Within r2SCAN, Ba5Sb2O10 [Cmc21] is found to have a computed VBM–CBM gap of 3.5 eV.
ZrBa$_{2}$SeS$_{3}$ [Immm, orthorhombic] was studied in HSE06, where its computed VBM–CBM gap equals 1.2 eV.
Within HSE06, CeCm$_{5}$N$_{6}$ [C2/m, monoclinic] is found to have a computed VBM–CBM gap of 0.0 eV.
Ta$_{12}$BaS$_{16}$ [Cm, monoclinic] was studied in HSE06, where its computed VBM–CBM gap equals 0.0 eV.
In$_{3}$Zr$_{2}$Hf$_{3}$ [Pmmm, orthorhombic] was studied in r2SCAN, where its computed VBM–CBM gap equals 0.0 eV.
Within r2SCAN, Ti3S4 [C2/m] is found to have a computed VBM–CBM gap of 0.0 eV.
Within r2SCAN, Li4PaO5 [I4/m] is found to have a computed VBM–CBM gap of 0.0 eV.
Within HSE06, chalcopyrite LiInSe2 [I-42d] is found to have a computed VBM–CBM gap of 2.6 eV. Measurements on LiInSe2 (Pna21) find a band gap of 2.86 eV.
HfCe$_{3}$K$_{4}$S$_{8}$ [R-3m, rhombohedral] was studied in HSE06, where its computed VBM–CBM gap equals 0.0 eV.
Within r2SCAN+rVV10, Sc$_{2}$Ba$_{2}$Si$_{2}$O [I4/mmm, tetragonal] is found to have a computed VBM–CBM gap of 0.0 eV.
Within HSE06, LiTl(CO3)2 [R-3] is found to have a computed VBM–CBM gap of 3.4 eV.
Within r2SCAN, TiTlCsF$_{6}$ [P312, trigonal] is found to have a computed VBM–CBM gap of 4.2 eV.